CoTi3S6 (P-31c) by r2SCAN -> largest spin moment within a sphere 1.78 μB
PdSb (P2_1/m) by r2SCAN -> field gradient Vzz (Pd) -2.60 ×10²¹ V/m², field gradient's asymmetry (Pd) 0.72, quadrupole coupling size (Pd) 41.5 MHz, highest NQR line (Pd) 11.5 MHz, field gradient Vzz (Sb) -6.65 ×10²¹ V/m², field gradient's asymmetry (Sb) 0.13